Calculated properties

| Compound | Symmetry | Method | Atomic volume [A^3/atom] |
|---|---|---|---|
| CdCu2Sc4Zn | R-3m, rhombohedral | PET-OMat-S (machine-learned potential) | 19 |